Calculated properties

compound, symmetry, case, functional, result
IrRh6Co7, "P3m1, no. 156", -, DFT-LDA, mean density of states in a window of roughly ±0.4 eV centred on EF 1.365 states/eV per atom; spin polarization near the Fermi level 2.24 %; maximum site-projected spin moment 1.553 μB
TaW4S9Te, "R3m, no. 160", "neutral V_S (site 6 of 9), supercell of 45 atoms", rVV10, mean density of states in a window of roughly ±0.4 eV centred on EF 0.139 states/eV per atom
Ti3S4Se2, P3m1, "P substituting for Se (site 2 of 2), 1 in 8", SG4, mean density of states in a window of roughly ±0.4 eV centred on EF 0.287 states/eV per atom
HfTaNbC3, "P4mm, no. 99", "Ti_Ta (site 2 of 2), site fraction 1/8", r2SCAN+D3(BJ)+SOC, mean density of states in a window of roughly ±0.4 eV centred on EF 0.285 states/eV per atom
Ca6Pd2Ge, "P31m, no. 157", "Pt_Pd, site fraction 1/6", r2SCAN meta-GGA, mean density of states in a window of roughly ±0.4 eV centred on EF 0.552 states/eV per atom
Ti8CN4, "P-4m2, no. 115", "W_Ti (site 1 of 4), site fraction 1/16", r2SCAN+rVV10, mean density of states in a window of roughly ±0.4 eV centred on EF 0.528 states/eV per atom
Fe3PtNi3, "I4mm, no. 107", "Mn_Ni (next to 8 Fe and 4 Ni), site fraction 1/15", GAM, mean density of states in a window of roughly ±0.4 eV centred on EF 1.014 states/eV per atom; spin polarization near the Fermi level -65.91 %; M_tot per cell 56.58 μB; maximum site-projected spin moment 3.283 μB
Ta5WMo6, "Immm, no. 71", "neutral V_Ta (site 1 of 3), supercell of 24 atoms", r2SCAN meta-GGA, mean density of states in a window of roughly ±0.4 eV centred on EF 0.697 states/eV per atom
RuCo6, R-3m, "Fe substituting for Co (site 3 of 3), 16.7% Fe", DFT (PBEsol), mean density of states in a window of roughly ±0.4 eV centred on EF 1.303 states/eV per atom; spin polarization near the Fermi level -34.08 %; M_tot per cell 9.891 μB; maximum site-projected spin moment 2.455 μB
PtSSe, "P3m1, no. 156", "P_S (site 3 of 4), 25% P doping", r2SCAN+rVV10, mean density of states in a window of roughly ±0.4 eV centred on EF 0.198 states/eV per atom
MoCr2, "P63/mmc, no. 194", -, BEEF-vdW, mean density of states in a window of roughly ±0.4 eV centred on EF 1.360 states/eV per atom
LaInAl, "Pnma, no. 62", -, DFT (PBEsol), mean density of states in a window of roughly ±0.4 eV centred on EF 0.687 states/eV per atom
La2CrAl3, "P63/mmc, no. 194", -, DFT (PBEsol), mean density of states in a window of roughly ±0.4 eV centred on EF 0.719 states/eV per atom; spin polarization near the Fermi level -14.12 %; maximum site-projected spin moment 2.815 μB
Au5AgGa2, "I4/mcm, no. 140", "Pd_Ag, site fraction 1/4", r2SCAN meta-GGA, mean density of states in a window of roughly ±0.4 eV centred on EF 0.253 states/eV per atom
TiW2, "I4/mmm, no. 139", "neutral O_i, supercell of 27 atoms", PBEsol+U, mean density of states in a window of roughly ±0.4 eV centred on EF 0.770 states/eV per atom
NbCoAl, I4mm, -, HSE06 hybrid DFT, mean density of states in a window of roughly ±0.4 eV centred on EF 0.341 states/eV per atom; spin polarization near the Fermi level -9.65 %; maximum site-projected spin moment 1.728 μB